DFT results

| formula | theory | remark | ΔE_f (vs. Ru(s), H2O(g), CH4(g), HF(g), H2(g)) [eV] |
|---|---|---|---|
| Ru(CF3C(O)CC(CF3)O) on the Ru(0001) surface | r2SCAN+rVV10//rev-vdW-DF2 | the same calculation in rev-vdW-DF2 missed its lab check | 9.88 |